Crystal, Space group, Case, Method, Result
RbLiSe, P4/nmm, -, hybrid DFT (HSE06), calculated minimum direct energy gap 3.35 eV
SrAs₂O₆, P3̄1m, neutral missing oxygen atom (v_O), DFT (r2SCAN), net magnetic moment of the vacancy supercell relative to the pristine supercell 0.00 μ_B
delta′-Ti₂N, I4₁/amd, -, DFT (r2SCAN), B0 193 GPa
Bi2CdO4, P2/c, -, DFT (r2SCAN), ΔEf -1.16 eV/atom